Calculated properties

Within r²SCAN+U, LiCrB2O5(OH) in P-1 (window: 2000 4000) is found to have a strongest IR peak position (2000–4000 cm⁻¹) of 3204 cm⁻¹, a maximum IR mode intensity (2000–4000 cm⁻¹) of 1419 km/mol per formula unit, a total IR intensity per unit volume between 2000 and 4000 cm⁻¹ of 17.10 km/mol per Å³, a strength of the most intense infrared absorption line from 2000 to 4000 cm⁻¹, normalised to the whole-spectrum total of 10 % and a highest Γ-point phonon frequency without LO–TO splitting of 3204 cm⁻¹.